Simulation summary

HSEsol gives a sheet of Sb2SeTe2 in R3m (3 layers) (remark: doubtful) an ionization energy of 5.59 eV.
PBEsol gives a (110) film of TlAs (about 9 Å thick, with Bi for the outermost As) a work function of 4.02 eV.
PBE predicts that Bi2SrBa3(100) surface in No. 71 (10.6 Å thin film) has an ionization energy of 2.42 eV.
PET-MAD-S 1.6+D3(BJ) (machine-learned potential) gives InGa3Sb4 in P-43m a volume of 29.9 Å³/atom.
LDA predicts that V_Ga (q = 0) (site 1 of 2) in Ga4InP5 in No. 44 (relative to the pure elements, supercell of 30 atoms) (remark: doubtful: it includes the strain energy of another functional's geometry) has a defect formation energy of 4.59 eV.
PET-MAD-S 1.6 (machine-learned potential) predicts that Bi2GaIn(11-20) surface in No. 166 (6.4 Å thin film) has a surface energy of 0.34 J/m2.
MACE-MPA-0 (machine-learned potential) gives the (100) surface of HfZrO4 in Pmmn (7.2 Å film) a surface energy of 0.87 J/m2.
LDA predicts that Pt3S2Se4(010) surface in No. 12 (11.1 Å thin film) (remark: doubtful: it includes the strain energy of another functional's geometry) has a surface energy of 1.39 J/m2.
r2SCAN gives a neutral F interstitial in LiF in Fm-3m (32-atom cell, Li-rich) a defect formation energy of 8.42 eV.
PBEsol predicts that V_O (q = 0) (site 7 of 9) in lanthanum yttriate (LaYO3) in No. 1 (relative to the pure elements, supercell of 30 atoms) (remark: doubtful: it includes the strain energy of another functional's geometry) has a defect formation energy of 6.77 eV.
MACE-MPA-0 (machine-learned potential) predicts that Al6GaScN8 in No. 216 has a shear modulus (Hill average) of 94.94 GPa, a Young's modulus (Hill average) of 241.5 GPa, a highest zone-centre vibration of the computed cell of 737.1 cm⁻¹ and an energy of mixing from GaAl3N4 and ScAl3N4 in the P-43m structure of 7.151 meV/atom.
PET-MAD-S 1.6 (machine-learned potential) gives InAl2F9 in No. 164 an energy of formation of -3.50 eV/atom.
PBEsol gives Pt_Cu in GaInCu2O4 in No. 164 (1-in-8 replacement) a net spin moment of the cell of 0.969 μB and a largest spin moment on one atom of 0.349 μB.
PBEsol gives Br substituting for S (site 2 of 3) in wurtzite-stannite Cu2CdGeS4 in Pmn21 (6.25% Br) a lattice constant a of 7.648 Å, a lattice constant b of 6.519 Å, a lattice constant c of 6.347 Å, a mean distance from the doped site to its 4 nearest neighbours of 2.626 Å and a change in volume per atom of 2.242 %.
r2SCAN predicts that rocksalt cadmium monosulfide(110) surface (17.2 Å thin film) has an ionization energy of 5.14 eV. Experimentally, CdS (phase not stated) has an ionisation energy of 6.7 eV (single crystal, (110) face, 1x1 surface).
PBE predicts that the (101) facet of bismuth oxyselenide (Bi2O2Se) in No. 139 (11.2 Å thin film) has an ionization energy of 4.59 eV. Experiment gives Bi2O2Se (I4/mmm) an ionisation energy of 5.1 eV (n-type, valence band level).
PBEsol predicts that Al2CuNi(110) surface in No. 123 (6.1 Å thin film) has a work function of 4.71 eV.
SevenNet-l3i5 (machine-learned potential) predicts that Fe2SeTe in No. 187 has a volume of 16.9 Å³/atom.
HSE06 gives Cd_Al in delafossite copper aluminum dioxide in No. 166 (1-in-7 replacement) a calculated widest gap near the Fermi level of 2.543 eV, a calculated gap between filled and empty levels of 0.000 eV, a net spin moment of the cell of 1 μB and a largest spin moment on one atom of 0.181 μB.
RPBE gives nickel monosilicide (NiSi) in No. 59 a density of states within about 0.2 eV of the Fermi level of 0.302 states/eV per atom and a mean Fermi velocity of 5.610 10⁵ m/s.
PBEsol gives Cu_Au in purple gold (AuAl2) (1-in-16 replacement) a substitution energy of 0.83 eV.
PBE gives InGa2Al3Sb6 in C2 a hole mass (harmonic mean over directions) of 0.065 m_e and an energy of mixing from GaAlSb2 and InAlSb2 in the P-4m2 structure of 0.901 meV/atom.
r2SCAN gives V_Al (q = 0) in AlInSc2O6 in No. 146 (40 atoms/cell) a mean outward shift of the defect site's first shell of neighbours of 0.264 Å and a largest shift of a host atom of 0.363 Å.
r2SCAN gives B_C (site 4 of 4) in Sn2Si3C4Ge in No. 8 (1-in-12 replacement) a density of states within about 0.4 eV of the Fermi level of 0.066 states/eV per atom.
PBE predicts that In_Al (q = 0) (7-fold site) in Al3InCu2 in No. 42 (36 atoms/cell) has a density of states within about 0.4 eV of the Fermi level of 0.336 states/eV per atom.
PBE+D3 predicts that Ba2OI2 in No. 72 (remark: doubtful: it includes the strain energy of another functional's geometry) has an energy of formation of -2.39 eV/atom.
PBEsol predicts that Mn_Ni (q = 0) in C1b MnNiSb (relative to the pure elements, supercell of 24 atoms) (remark: doubtful) has a defect formation energy of 0.78 eV.
r²SCAN+rVV10 predicts that a 2D sheet of nickel hexathiohypodiphosphate (NiPS3) in No. 12 (1 monolayer) (remark: not the ground state) has a largest spin moment on one atom of 1.375 μB.
PBE gives the (010) surface of Ti2NbN3 in Immm (6.5 Å film) a density of states within about 0.2 eV of the Fermi level of 0.411 states/eV per atom.
HSE06 predicts that cadmium metaarsenate (CdAs2O6) in No. 162 has a calculated widest gap near the Fermi level of 3.951 eV and a calculated gap between filled and empty levels of 3.951 eV.
PET-OMAD-S+D3(BJ) (machine-learned potential) predicts that Li9BiSb2 in Immm has an energy of formation of -0.69 eV/atom.
PBEsol gives the (0001) facet of dicerium trioxide (Ce2O3) in No. 164 (5.9 Å thin film) a net moment of 0.40 μB/atom.